DFT results

- tetragonal Al$_4$ZnGa in P4/mmm, #123, on the lattice of Mg4ZnGa: r2SCAN theoretical electronic band gap 0.0 eV
- hexagonal MgRuAs in P$\bar{6}$2m, #189: SCAN theoretical electronic band gap 0.0 eV
- tetragonal MoIr in P4/mmm, #123, on the lattice of VIr: HSEsol theoretical electronic band gap 0.0 eV; vs observed: unstrained MoIr (Pmma): band gap = 0 eV (a metal, no gap)
- HfTaB4 in Pmmm, on the lattice of HfZrB4: HSE06 theoretical electronic band gap 0.0 eV
- Mg6ZnGa in Pm-3: N12-SX theoretical electronic band gap 0.0 eV
- monoclinic Ba$_2$LaNbO$_6$ in C2/m, #12, +2% uniaxial strain along [010]: r2SCAN theoretical electronic band gap 3.6 eV
- NaBiTe2 in R3m: r2SCAN theoretical electronic band gap 1.2 eV
- monoclinic ordered SnS$_{1.5}$Se$_{0.5}$ in C2/m, #12: HSE06+D3(BJ) theoretical electronic band gap 1.4 eV
- orthorhombic Sr$_2$IrRhIn$_4$ in Amm2, #38: PBEsol theoretical electronic band gap 0.0 eV
- hexagonal YHfPt$_4$Al$_2$ in P$\bar{6}$m2, #187: HSE06 theoretical electronic band gap 0.0 eV
- monoclinic K$_2$CaI$_2$Br$_2$ in Cm, #8: HSE06 theoretical electronic band gap 4.5 eV
- monoclinic InGa$_2$Al$_3$As$_4$Sb$_2$ in Cm, #8, +3% uniaxial strain along [100], other dimensions held: HSE06 theoretical electronic band gap 0.7 eV
- trigonal GaInAsN in P3m1, #156: PBEsol+D3(BJ) theoretical electronic band gap 0.0 eV
- trigonal MgHg$_7$SSe$_7$ in P3m1, #156: M05-2X theoretical electronic band gap 2.5 eV
- cubic TiRuFeGe in F$\bar{4}$3m, #216, +1.5% uniaxial strain along [001]: HSE06 theoretical electronic band gap 1.3 eV
- cubic CsRbNaIrCl6 in #216: PBEsol theoretical electronic band gap 1.5 eV
- monoclinic ordered Zr$_{0.5}$Ti$_{0.5}$Se$_2$ in P2/m, #10, -2% uniaxial strain along [010]: r2SCAN+D3(BJ) theoretical electronic band gap 0.0 eV
- tetragonal Zr$_4$RhIn in P4/mmm, #123: LDA theoretical electronic band gap 0.0 eV
- rhombohedral LiBiSSe in R3m, #160: GW (G₀W₀@HSE06) theoretical electronic band gap 2.0 eV
- hexagonal Sc$_2$PBi in P6$_3$/mmc, #194, at 1.5 GPa: r2SCAN theoretical electronic band gap 0.0 eV
- orthorhombic Ti$_2$VSi$_2$Ge in Cmmm, #65: N12 theoretical electronic band gap 0.0 eV
- orthorhombic YSc$_2$GaN$_4$ in Cmmm, #65, -0.8% biaxial strain in the (001) plane: r2SCANh theoretical electronic band gap 1.5 eV
- orthorhombic TiMoGe$_2$Si$_2$ in Amm2, #38: HSE06 theoretical electronic band gap 0.0 eV
- CrCu3Te2Se2 in Cmm2: HISS theoretical electronic band gap 0.0 eV